Simulation summary

GeSi2O6 (C2), +0.5% biaxial strain in the (100) plane | DFT-PBE | computed band gap: 4.40 eV
Hf2ZrGeSi2N8 (#5), +1% axial strain in the [010] direction | HSE06@PBE | computed band gap: 3.00 eV
ZrSeTe, sheet, +3% biaxial strain in its plane | DFT-PBEsol | computed band gap: 0.00 eV
NiAs-type FeTe, -1% axial strain in the [0001] direction | DFT (r2SCAN) | computed band gap: 0.00 eV
Pb2ZrTiO6 (#123) | HSEsol | computed band gap: 2.78 eV
CaReH9 (#194) | HSE06@PBE | computed band gap: 4.46 eV
α-MnS (#225) | r2SCAN+rVV10 (remark: not the ground state) | computed band gap: 0.00 eV
SrCaAl2O6 (#123), -0.75% axial strain in the [001] direction | DFT-PBE | computed band gap: 0.00 eV
BaSrHf2O6 (#65), under uniaxial strain of +1.5% in the [100] direction, other dimensions fixed | HSE06@PBE | computed band gap: 5.33 eV
Mg3ZnS3Se (#25), under biaxial strain of -2% in the (001) plane | HSE06@PBE | computed band gap: 3.59 eV
cubic BaTiO3 (Pm-3m), +2% uniaxial strain along [001], other dimensions held | GW (G0W0@PBE) | computed band gap: 3.01 eV; vs expt.: unstrained BaTiO3 (Pm-3m): band gap 3.41 eV (thermal gap from high-temperature equilibrium conductivity (above 600 C), conductivity minimum vs PO2)
Mn2CoPdGe2 (#187), in the unit cell of Mn2CoNiGe2 | DFT-PBEsol | computed band gap: 0.00 eV